Calculated properties

| Compound | Symmetry | Theory | Remark | E_mix (ref. ScIn3O6 and ScGa3O6, both R3) [meV/atom] |
|---|---|---|---|---|
| ScInGa2O6 | R3 | DFT (LDA) | doubtful: it includes the strain energy of another functional's geometry | 8.383 |